Calculated properties

| Crystal | System | Functional | Remark | Result |
|---|---|---|---|---|
| CH adsorbed on Si-terminated tetragonal WSi2(112) precovered with 14.5 Si per nm² | 1.24 nm² cell | optB88-vdW//rev-vdW-DF2 | the same calculation in rev-vdW-DF2 missed its lab check on clean surfaces; the search may have missed a lower arrangement of the layer | energy of formation from CH4(g) and H2(g) 0.47 eV |
| H_i near the amorphous-SiO2/β-Ga2O3(010) heterointerface | 0.0 Å into the β-Ga2O3 from interface 2, bonded to 1 O at charge +1, bonded to 1 Ga at charge -1, Fermi level at the VBM of β-Ga2O3, against H2 molecules | HSE06 | one site in one model; not checked against measurements | formation energy, charge state +1 -5.03 eV; formation energy, charge state -1 3.69 eV |
| CH2C* on Rh(100) | - | r²SCAN+rVV10//rev-vdW-DF2 | the same calculation in rev-vdW-DF2 missed its lab check | energy of formation from CH4(g) and H2(g) 1.49 eV |
| interstitial H atom near the interface of a Si3N4 layer on Si(111) | interface 1, 0.6 Å deep in a-Si3N4, charge +1 with 1 N neighbours, charge -1 with 1 Si neighbours, Fermi energy at the silicon valence-band top, H2-molecule reservoir | HISS | one site in one model; its rebonding leaves an atom further out short of a bond; not checked against measurements | formation energy, charge state 0 1.21 eV |
| Rh(CO)(ads) on (Al,Rh)-terminated RhAl(110) with preadsorbed Al (11.9 nm⁻²) | A = 1.01 nm² | r²SCAN+rVV10//rev-vdW-DF2 | the same calculation in rev-vdW-DF2 missed its lab check on clean surfaces | formation energy relative to Rh(s), CH4(g), H2O(g) and H2(g) -0.33 eV; change in adsorbate binding energy from the clean surface (positive = weakened, negative = strengthened) -2.25 eV |
| SiH2I on PtSi(011) (axes b < a < c), Si termination, precovered with 15.8 Si per nm² | A = 1.58 nm² | rev-vdW-DF2 | this method missed its lab check on clean surfaces; the surface itself rearranges; the layer rearranges into a lower form than its reference; the search may have missed a lower arrangement of the layer | formation energy E_f with respect to gaseous SiH4, HI and H2 -1.69 eV; change in adsorbate binding energy from the clean surface (positive = weakened, negative = strengthened) 0.10 eV |
| CH3CCHCCH2 adsorbed on Al-terminated RuAl(100) with 7.4 × 10¹⁴ atoms/cm² of predeposited Al | A = 1.07 nm² | RPBE//rev-vdW-DF2 | the same calculation in rev-vdW-DF2 missed its lab check on clean surfaces | energy of formation from CH4(g) and H2(g) 6.36 eV; change in adsorbate binding energy from the clean surface (positive = weakened, negative = strengthened) 0.13 eV |
| iron substituting for gallium near the interface of amorphous Al2O3 on amorphous InGa3Zn2O8 | 0.4 Å into the amorphous InGa3Zn2O8 from interface 1, at a site bonded to 4 O, Fermi level at the VBM of amorphous InGa3Zn2O8, against bcc Fe and α-Ga | r²SCAN | one site in one model; includes a wider rearrangement of the stack; not converged with the cell's size; an unsure charge correction; not checked against measurements | formation energy, charge state +3 -1.28 eV; formation energy, charge state +2 -0.93 eV; formation energy, charge state +1 -0.12 eV |
| silicon vacancy close to the interface between a SiO2 overlayer and 4H-SiC(11-20) | 0.7 Å into the 4H-SiC from interface 1, at a site bonded to 3 C + 1 O, Fermi level at the VBM of 4H-SiC, against Si | HSE06 | one site in one model; the defect moves or rebonds away from this site; includes a wider rearrangement of the stack; its rebonding leaves an atom further out short of a bond; not checked against measurements | formation energy, charge state -1 8.43 eV |
| Ir(CH2CHCH)* on Ir(100) | - | RPBE//rev-vdW-DF2 | the same calculation in rev-vdW-DF2 missed its lab check | formation energy with Ir(s), CH4(g) and H2(g) as reference states 3.40 eV |
| Al(N(CH3)2)(dmap) adsorbed on Al-terminated NiAl(100) | dmap: 1-dimethylamino-2-propoxide | r²SCAN+rVV10//rev-vdW-DF2 | the same calculation in rev-vdW-DF2 missed its lab check | E_form (ref. Al(s), CH4(g), H2O(g), NH3(g), H2(g)) 2.66 eV |
| interstitial H near the interface of pseudomorphic Ge on Si(001) | 5.8 Å into the Ge from interface 1, bonded to 2 Ge at charge +1 and to 1 Ge at charge -1, EF at the Ge VBM, vs. H2 molecules | HISS | one site in one model; not checked against measurements | formation energy, charge state +1 1.68 eV; formation energy, charge state -1 2.11 eV |
| Cl on O's site in amorphous In-Ga oxide (In:Ga = 1:5) | at an O site originally bonded to Ga at 1.85 Å, Ga at 1.90 Å, Ga at 1.91 Å, Fermi level at the conduction band minimum, against ½Cl2 and ½O2 | HSE06 (relaxed in HSE06) | a learned potential made the glass; not checked against measurements; one site in one model; includes a lasting rearrangement of the glass | formation energy of the defect in the +1 charge state 3.57 eV; formation energy of the defect in the -1 charge state 4.52 eV |
| SiHF2 adsorbed on Si-terminated Mo5Si3(110) | - | optB88-vdW//rev-vdW-DF2 | the same calculation in rev-vdW-DF2 missed its lab check | formation energy E_f with respect to gaseous HF, SiH4 and H2 -3.88 eV |
| atomic O adsorbed on Ru(10-15) precovered with 1.2 dmbd per nm² | 1.69 nm² cell, dmbd: 2,3-dimethylbutadiene | RPBE//rev-vdW-DF2 | the same calculation in rev-vdW-DF2 missed its lab check on clean surfaces | energy of formation from H2O(g) and H2(g) -0.54 eV |
| CHCN on the Co/Si-terminated (110) surface of CoSi2 | - | rev-vdW-DF2 | this method missed its lab check | formation energy E_f with respect to gaseous CH4, NH3 and H2 3.13 eV |